Simulation summary

At the GGA-PBEsol level, PbCdTe2 in Imma shows a density of 7.911 g/cm³, a mean distance to the nearest neighbour of 3.065 Å, a lattice constant a of 8.805 Å, a lattice constant b of 12.44 Å and a lattice constant c of 8.809 Å. According to GGA-PBEsol, WC-type molybdenum mononitride has a density of 9.244 g/cm³, a mean distance to the nearest neighbour of 2.165 Å, a lattice constant a of 2.842 Å, a lattice constant c of 2.823 Å and a mean distance from the Mo site to its 6 nearest neighbours of 2.165 Å. In the lab, it shows a = 2.86, c = 2.8 Å (Bh (WC type)). In the lab, MoN (phase not stated) shows a density of 9180 kg/m³. At the GGA-PBE level, Cd5Hg5S2Se8 in Cm shows a density of 6.351 g/cm³, a mean distance to the nearest neighbour of 2.660 Å, a lattice constant a of 35.78 Å, a lattice constant b of 4.379 Å, a lattice constant c of 7.565 Å and a β of the conventional cell of 94.14 °. At the r2SCAN meta-GGA level, Hf3VSi8 in C222 shows a density of 7.428 g/cm³, a mean distance to the nearest neighbour of 2.564 Å, a lattice constant a of 8.432 Å, a lattice constant b of 8.724 Å, a lattice constant c of 4.930 Å and a mean distance from the V site to its 10 nearest neighbours of 2.698 Å. At the GGA-PBEsol level, Pb2BiTaO6 in P4/mmm shows a density of 9.959 g/cm³, a mean distance to the nearest neighbour of 2.220 Å, a lattice constant a of 4.215 Å, a lattice constant c of 8.451 Å and a mean distance from the Ta site to its 2 nearest neighbours of 1.917 Å. According to GGA-PBE, GaInPSb in Pmm2 has a density of 4.980 g/cm³, a mean distance to the nearest neighbour of 2.559 Å, a lattice constant a of 4.254 Å, a lattice constant b of 4.314 Å, a lattice constant c of 6.127 Å and a mean distance from the In site to its 4 nearest neighbours of 2.705 Å. At the GGA-PBEsol level, Ag9In2Sb in P2/m shows a density of 10.14 g/cm³, a mean distance to the nearest neighbour of 2.916 Å, a lattice constant a of 5.899 Å, a lattice constant b of 4.144 Å, a lattice constant c of 9.315 Å and a β of the conventional cell of 108.1 °. At the GGA-PBEsol level, CaIrO3-type gallium oxide shows a density of 6.714 g/cm³, a mean distance to the nearest neighbour of 1.961 Å, a lattice constant a of 2.794 Å, a lattice constant b of 9.288 Å, a lattice constant c of 7.146 Å and a shortest distance from Ga to another atom of 1.948 Å. In the lab, Ga2O3 (α (corundum), R-3c) shows a density of 6.4762 g/cm³ (297 K, X-ray density). According to GGA-PBE, AgSrN in P42/mmc has a density of 5.740 g/cm³, a mean distance to the nearest neighbour of 2.277 Å, a lattice constant a of 4.100 Å, a lattice constant c of 7.212 Å and a mean distance from the Ag site to its 2 nearest neighbours of 2.050 Å. At the GGA-PBEsol level, LaGe3 in Pm-3m shows a density of 7.062 g/cm³, a mean distance to the nearest neighbour of 3.095 Å, a lattice constant a of 4.378 Å and a mean distance from the Ge site to its 12 nearest neighbours of 3.095 Å. At the GGA-PBEsol level, B3 aluminum phosphide (+1% biaxial strain parallel to (110)) shows a density of 2.319 g/cm³, a mean distance to the nearest neighbour of 2.375 Å, a shortest distance from P to its first shell of neighbours of 2.375 Å, a longest distance from P to its first shell of neighbours of 2.385 Å and a strain normal to the (110) plane of -0.633 %. Experimentally, unstrained AlP (cubic, F-43m) has a density of 2.4 g/cm³ (300 K). At the GGA-PBEsol level, half-Heusler NbCoSb in F-43m (+0.8% biaxial strain parallel to (001)) shows a density of 8.767 g/cm³, a mean distance to the nearest neighbour of 2.563 Å, a shortest distance from Co to its first shell of neighbours of 2.563 Å, a longest distance from Co to its first shell of neighbours of 2.563 Å and a strain normal to the (001) plane of -0.619 %. Experimentally, unstrained NbCoSb (half-Heusler, F-43m) has a density of 8.844 g/cm³ (polycrystal, from lattice constant, hot pressed at 900 C, X-ray density). According to GGA-PBEsol, LaBiSc2O6 in P-3m1 has a density of 6.053 g/cm³, a mean distance to the nearest neighbour of 2.122 Å, a lattice constant a of 3.678 Å, a lattice constant c of 12.50 Å and a mean distance from the Bi site to its 6 nearest neighbours of 2.391 Å. At the GGA-PBEsol level, B2 TiCu in Pm-3m shows a density of 6.578 g/cm³, a mean distance to the nearest neighbour of 2.634 Å, a lattice constant a of 3.041 Å and a shortest distance from Cu to another atom of 2.634 Å. As measured, TiCu (amorphous) has a density of 6.25 g/cm³. According to GGA-PBEsol, ZnTe (zinc telluride) in P63mc (input structure: variant 2 in space group P63mc) has a density of 5.725 g/cm³, a mean distance to the nearest neighbour of 2.627 Å, a lattice constant a of 4.288 Å, a lattice constant c of 14.06 Å and a shortest distance from Zn to another atom of 2.624 Å. In the lab, ZnTe (F-43m) shows a density of 5.51 g/cm³ (300 K). According to GGA-PBE, Ba2TiSnO6 in Fm-3m has a density of 6.478 g/cm³, a mean distance to the nearest neighbour of 2.187 Å, a lattice constant a of 8.198 Å and a mean distance from the Sn site to its 6 nearest neighbours of 2.103 Å.